Calculated properties

- Hf2Mn3Fe [R-3m], +2% uniaxial strain along [0001]: SevenNet-l3i5 (machine-learned potential) (remark: without LO-TO splitting) highest-frequency Γ mode without LO–TO splitting 270 cm^-1
- trigonal Sn2GeSTe2 [P3m1], at a pressure of 8 GPa: r2SCAN lowest optical phonon frequency at Γ (imaginary shown as negative) 55.66 cm^-1
- trigonal AlB7N8 [P3m1], -1% (0001) biaxial strain: PET-OMat-S (machine-learned potential) cell volume per atom 6.4 Å^3/atom
- orthorhombic Mn4Zn3GaSi4 [Amm2], keeping the Mn4Zn3GaGe4 lattice: PBEsol (remark: without LO-TO splitting) highest-frequency Γ mode without LO–TO splitting 345 cm^-1
- Sr2PdAlGa2 [P-6m2]: vdW-DF3-opt1 cell volume per atom 24.6 Å^3/atom
- BaCa2SrTaNbO9 [P3m1]: r2SCAN effective mass of electrons 0.80 mₑ
- trigonal InCdVBr6 [P312]: LDA electronic density of states near the Fermi level (within about 0.2 eV) 0.596 states/eV per atom, spin polarization near the Fermi level 98.75 %, maximum site-projected spin moment 2.255 Bohr magnetons
- rhombohedral LaHBrI [R3m], at a pressure of 1 GPa: rVV10 lowest optical phonon frequency at Γ (imaginary shown as negative) 82.06 cm^-1